Computed values

crystal; system; method; remark; oxygen-17 quadrupolar coupling C_Q [MHz]; electric-field-gradient (EFG) asymmetry η
InGaZnO4 in the amorphous state; "O atom (neighbours Ga at 1.91 Å (which has 5 O), In at 2.11 Å (5 O), In at 2.15 Å (6 O); 2.41 Å from the defect) at an O vacancy (charge 0; the missing O was bonded to 1 In and 3 Ga; nearest metals Ga at 1.8 Å, Ga at 2.3 Å, Ga at 2.3 Å, In at 2.4 Å and Ga at 3.6 Å)"; LAK on r²SCAN geometries; "such values missed their lab check; a learned potential made the glass; it may ionize in a larger cell"; 5.79; 0.10